formula & space group & case & method & remark & E_f [eV atom⁻¹] \\
\hline
Sc2Ga3Sb5 & Imm2, #44 & - & DFT (PBEsol) & - & -0.15 \\
Pt2Ti2S7Se & Cm, #8 & - & DFT (PBE) & - & -0.77 \\
NbVInO6 & P4_2nm, #102 & - & PBE+U & - & -2.53 \\
VAu2CS & P-6m2, #187 & - & r2SCAN meta-GGA & doubtful: it includes the strain energy of another functional's geometry & 0.61 \\
InBNSb & P3m1, #156 & - & DFT (PBEsol) & - & 0.11 \\
Ge2ZrTiO6 & I4mm, #107 & - & revPBE & doubtful: it includes the strain energy of another functional's geometry & -2.06 \\
Al2SeS & P-6m2, #187 & P-6m2 order with 0% unlike pairs & PBE+D3 & doubtful: it includes the strain energy of another functional's geometry & -0.82 \\
WTi & Cmmm, #65 & - & PW91 & doubtful: it includes the strain energy of another functional's geometry & -0.02 \\
GeBiSbS4 & I-4m2, #119 & - & DFT-LDA & - & -0.24 \\
AlSc5N6 & C2/m, #12 & - & r2SCAN meta-GGA & - & -2.01 \\
SnGeSe4 & P-3m1 & - & PBE+D3(BJ) & - & -0.24 \\
MnCoCSe & Pmn2_1, #31 & - & MACE-MPA-0 (machine-learned potential) & - & 0.10 \\